Relaxed structures from a DFT study of one H atom on free-standing monolayer h-BN with a single B vacancy

They can include metastable forms, forms that only their symmetry keeps from distorting, and reference structures, such as a clean host or a free molecule. Many lattices were held, and may come from another functional. Learned potentials proposed many of the starting structures, and made any amorphous part.

A sheet (35 B, 1 H and 36 N atoms), relaxed in r2SCAN+rVV10:
72
Lattice="14.9898 0 0 -7.4949 12.9816 0 0 0 14" pbc="T T F"
N 4.99 1.439 6.647
N 7.483 1.436 6.634
B 6.238 2.16 6.625
N 3.74 3.605 6.643
N 6.236 3.602 6.617
B 4.988 4.325 6.621
N 2.484 5.766 6.638
N 4.984 5.765 6.626
B 3.734 6.485 6.629
N 1.229 7.924 6.634
N 3.728 7.924 6.645
B 2.478 8.644 6.645
N -0.02 10.087 6.64
B 1.229 10.808 6.65
N -1.261 12.252 6.649
B -0.014 12.975 6.639
N 9.977 1.433 6.736
B 3.746 2.165 6.677
B 8.732 2.157 6.677
N 8.731 3.599 6.679
B 2.493 4.329 6.682
B 7.484 4.322 6.65
B 9.979 4.319 6.726
N -2.515 5.762 6.745
N -0.017 5.763 6.704
N 7.481 5.764 6.675
N 9.978 5.762 6.727
B -1.266 6.483 6.711
B 1.232 6.484 6.656
B 6.232 6.486 6.67
B 8.728 6.484 6.723
B 11.226 6.482 6.738
N -3.763 7.925 6.745
N -1.267 7.924 6.681
N 6.228 7.926 6.728
B -2.515 8.646 6.713
B -0.019 8.645 6.65
B 4.975 8.642 6.717
N -2.514 10.088 6.709
N 2.474 10.085 6.669
B -1.265 10.809 6.663
N 1.229 12.251 6.653
B -2.501 12.979 6.689
B 2.475 12.971 6.723
N 2.502 1.447 6.778
B 11.225 2.152 6.814
N 1.245 3.618 6.778
N 11.226 3.596 6.784
B -0.014 4.324 6.786
B 12.471 4.321 6.799
N 8.726 7.926 6.78
B 7.475 8.647 6.808
B 9.976 8.642 6.797
N 4.965 10.076 6.798
B -3.759 10.809 6.789
B 3.72 10.804 6.758
N 3.712 12.245 6.801
N -3.742 12.253 6.782
B 2.513 0.017 6.881
N 12.466 1.426 6.935
B 1.27 2.172 6.884
N -1.266 3.607 6.858
N -5.006 10.084 6.857
N 7.467 10.085 6.927
B 13.702 2.154 6.97
B 6.203 10.795 6.969
B 8.715 10.792 6.963
B 4.954 12.959 6.973
N -6.101 12.188 7.144
N 0.009 1.609 7.157
N 6.135 12.197 7.163
H 6.991 12.691 7.383

A sheet (35 B, 1 H and 36 N atoms), relaxed in r2SCAN+rVV10:
72
Lattice="14.9898 0 0 -7.4949 12.9816 0 0 0 14" pbc="T T F"
N 6.124 12.175 6.616
N 4.993 5.758 6.73
N 7.493 5.755 6.744
B 3.745 6.482 6.723
B 6.243 6.473 6.716
N 1.247 7.932 6.731
N 3.743 7.923 6.693
N 6.243 7.913 6.684
N 8.744 7.913 6.745
B 2.496 8.65 6.712
B 4.994 8.634 6.68
B 7.494 8.625 6.714
N 2.496 10.092 6.723
N 4.986 10.074 6.681
N 7.495 10.062 6.728
B 3.746 10.811 6.719
B 6.255 10.778 6.688
B 12.489 0.023 6.804
N 7.492 1.436 6.822
N 9.993 1.438 6.84
B 6.242 2.156 6.823
B 8.743 2.157 6.825
N 3.744 3.602 6.831
N 6.242 3.597 6.793
N 8.742 3.597 6.813
B 2.497 4.329 6.825
B 4.993 4.317 6.782
B 7.492 4.315 6.781
B 9.991 4.318 6.821
N -2.5 5.769 6.803
N -0.002 5.775 6.802
N 2.496 5.769 6.758
N 9.992 5.759 6.784
B -1.251 6.491 6.787
B 1.247 6.491 6.761
B 8.743 6.473 6.754
B 11.241 6.482 6.783
N -3.746 7.922 6.771
N -1.25 7.932 6.763
B -2.499 8.649 6.776
B 9.993 8.632 6.777
B -0.002 8.652 6.75
N -4.988 10.071 6.821
N -2.499 10.091 6.799
N -0.001 10.094 6.762
B -3.747 10.808 6.843
B -1.25 10.813 6.797
B 1.248 10.814 6.758
B 8.733 10.771 6.846
N -1.251 12.255 6.826
N 1.248 12.255 6.79
N 3.743 12.254 6.773
B -0.001 12.976 6.814
B 2.496 12.98 6.803
N 4.992 1.437 6.858
N 12.494 1.449 6.947
B 3.741 2.161 6.882
B 11.242 2.162 6.89
N -1.254 3.623 6.916
N 1.249 3.621 6.899
N 11.24 3.603 6.871
B -0.003 4.337 6.878
B 12.488 4.331 6.86
N -3.744 12.251 6.895
B -2.498 12.978 6.865
B 2.5 0.015 6.96
N 2.49 1.448 6.963
B -1.253 2.187 7.033
B 1.245 2.186 7.031
N -6.127 12.151 7.072
N -0.004 1.538 7.218
H 0.003 0.541 7.384
